{"formula": "HfZrO4", "sg": "Pc", "case": "Sr on Hf's site next to Ti on Hf's site, polar orthorhombic phase, Hf and Zr in alternate (001) planes, charge -1, spin 1/2, about C1 symmetry", "xc": "DD-PBE0 on HSE06 geometries", "remark": "this charge is never the stable one", "N↑ − N↓ summed over all Hf atoms [electrons]": -0.02, "N↑ − N↓ summed over all O atoms [electrons]": 1.00, "N↑ − N↓ summed over all Sr atoms [electrons]": 0.02, "N↑ − N↓ summed over all Ti atoms [electrons]": 0.00, "N↑ − N↓ summed over all Zr atoms [electrons]": 0.00}